## Mg2HgZn2Se5 (space group Cm), neutral Se vacancy (next to 3 Hg and 1 Mg), 30 atoms per supercell
HSE06 hybrid DFT results
theoretical largest eigenvalue gap in the neighborhood of the Fermi level: 1.793 eV
theoretical energy of the lowest unoccupied state relative to the highest occupied state: 1.793 eV

## MgCu2In (space group Fm-3m), (1 1 0) facet, slab thickness = 8.9 Å
DFT (PBEsol) results
remark: doubtful
D(E) averaged from about 0.2 eV below to about 0.2 eV above EF: 0.306 states/eV per atom

## Ta5Ru6Pt (space group C2/m), neutral Ta vacancy (site 2 of 3), 24-atom cell, chemical potentials of the pure elements
rev-vdW-DF2 results
remark: doubtful: it includes the strain energy of another functional's geometry
energy of formation: 3.22 eV

## MoIr2Rh4Ga (space group P4/mmm)
HSE06 hybrid DFT results
enthalpy of formation: -0.41 eV/atom

## MnFe8 (space group I4/mmm), (110) surface, 11.8 Å film
DFT (PBEsol) results
work function Φ: 4.97 eV

## SrInP (space group P4/nmm), (1 0 0) facet, slab thickness = 8.6 Å
DFT (PBEsol) results
theoretical energy band gap: 0.00 eV

## BiIn2Sb3Te9 (space group Cm), 2D sheet, 1-layer slab
HSE06+D3 results
theoretical energy band gap: 0.56 eV

## theta-Al2Cu
HISS+SOC results
D(E) averaged from about 0.4 eV below to about 0.4 eV above EF: 0.272 states/eV per atom

## wolframite indium tantalate (space group P2/c), Co-for-Ta substitution, 1-in-4 replacement
r2SCAN meta-GGA results
energy of substitution: 9.48 eV

## RuBiSb (space group P21/c), (010) surface, 6.8 Å film
r2SCAN meta-GGA results
mean nearest-neighbour (NN) spacing: 2.611 Å
slab thickness d between the centres of the outermost atoms: 5.479 Å
minimum interatomic distance: 2.535 Å

## Au6Ag5In (space group Immm)
HSEsol results
theoretical energy band gap: 0.00 eV

## BaP2O4H4 (space group P2/c), neutral Ba vacancy, 44-atom cell, from the pure elements
rev-vdW-DF2 results
remark: doubtful: it relaxed to a cell whose proportions differ from the given one's by over 8%
energy of formation: 11.16 eV

## Ga8P3As3Sb2 (space group Amm2), Sn-for-Ga substitution (next to 4 As), 1-in-16 replacement
DFT (PBEsol) results
energy of substitution: 1.13 eV

## SrLa2InN (space group P4/mmm), neutral Sr vacancy, 30-atom cell, from the pure elements
HSE06 hybrid DFT results
remark: doubtful: it includes the strain energy of another functional's geometry
energy of formation: 2.00 eV

## WMo, (100) thin film, thickness ≈ 8 Å, Ru substituted for the outermost Mo
DFT-LDA results
D(E) averaged from about 0.2 eV below to about 0.2 eV above EF: 0.977 states/eV per atom

## ZnCd2In3P3Se3 (space group Cm)
DFT-LDA results
remark: doubtful: it includes the strain energy of another functional's geometry
alloy formation enthalpy from the R3m parent compounds CdInPSe and ZnInPSe: -2.124 meV atom⁻¹